Calculated properties

Q: What does optB88-vdW give for Pt substituting for Zn in InGaZnO4 (R3m) (1 in 4)?
A: The calculated HOMO-LUMO gap is 0.000 eV.

Task: estimate the HSE06 hybrid DFT result for Ge8SnSe7 (P1, #1) (dopants far apart).
Answer: calculated HOMO-LUMO gap 0.000 eV

Q: What does B3LYP give for a Bi-on-Pu substitution (Bi_{Pu}) in Rb2PuCl6 (P-3m1, #164) (16.7% Bi doping)?
A: The calculated HOMO-LUMO gap is 0.743 eV, the net magnetic moment of the simulation cell (spin only) is 19 μB and the maximum spin magnetic moment on a single atom is 4.222 μB.

Task: estimate the HSE06+D3(BJ) result for a Mg-on-Ag substitution (Mg_{Ag}) in AgInP2Se6 (P-31c, #163) (1 out of 4).
Answer: calculated HOMO-LUMO gap 0.000 eV

Task: estimate the DFT (PBEsol) result for ZnSnPSb (Cc, #9).
Answer: calculated HOMO-LUMO gap 0.188 eV and calculated width of the largest electronic gap close to E_F 0.214 eV

Task: estimate the DD-RSH-CAM result for a Mo-on-Al substitution (Mo_{Al}) in Sr2AlNbO6 (Fm-3m, #225) (1 out of 4).
Answer: calculated HOMO-LUMO gap 2.842 eV, net magnetic moment of the simulation cell (spin only) 3 μB and maximum spin magnetic moment on a single atom 2.356 μB

Task: estimate the SOGGA result for Ta3S5 (P1).
Answer: calculated HOMO-LUMO gap 0.000 eV

Q: What does SCAN0 give for a neutral F vacancy in KBrF4 (I4/mcm) (24-atom cell)?
A: The calculated HOMO-LUMO gap is 3.976 eV, the net magnetic moment of the simulation cell (spin only) is 1 μB and the maximum spin magnetic moment on a single atom is 0.449 μB.

Q: What does DFT (PBEsol) give for CuIn2AsTe2 (I-4m2, #119)?
A: The calculated HOMO-LUMO gap is 0.000 eV.

Task: estimate the HSE06 hybrid DFT result for a neutral O vacancy (site 3 of 4) in CaCuW2O8 (P-1) (36-atom cell).
Answer: calculated HOMO-LUMO gap 1.537 eV, net magnetic moment of the simulation cell (spin only) 1 μB and maximum spin magnetic moment on a single atom 0.757 μB

Task: estimate the DFT (PBEsol) result for a neutral vacant P site (Va_{P}) (next to 1 Al and 3 In) in In4Ga3AlP8 (Cm, #8) (32-atom supercell) (remark: doubtful: the moment doesn't fit the electron count, so bands are partly filled on this k-mesh).
Answer: calculated HOMO-LUMO gap 0.000 eV

Task: estimate the HISS result for a neutral N interstitial in In3GaN4 (P-4m2) (32-atom cell).
Answer: calculated HOMO-LUMO gap 0.648 eV, net magnetic moment of the simulation cell (spin only) 1 μB and maximum spin magnetic moment on a single atom 0.266 μB

Q: What does r²SCANh give for neutral antisite Si on the Ge sublattice (Si_{Ge}) (next to 1 Ge, 1 Si and 2 Sn) in Sn5Ge2Si9 (P1, #1) (32-atom supercell)?
A: The calculated HOMO-LUMO gap is 0.094 eV.

Task: estimate the HSE06+D3(BJ) result for a Bi-on-S substitution (Bi_{S}) (site 1 of 5) in TiSn3S5Se3 (Pm, #6) (20% Bi doping).
Answer: calculated HOMO-LUMO gap 0.000 eV

Q: What does GW (G0W0@r²SCAN) give for a neutral vacant Sr site (Va_{Sr}) (5-fold site) in SrSnO3 (C2221, #20) (40-atom supercell)?
A: The calculated HOMO-LUMO gap is 2.657 eV.

Task: estimate the HSE06 hybrid DFT result for a Hg-on-Ga substitution (Hg_{Ga}) (site 3 of 4) in Ga4Al3N5P2 (Cm, #8) (1 out of 8).
Answer: calculated HOMO-LUMO gap 0.000 eV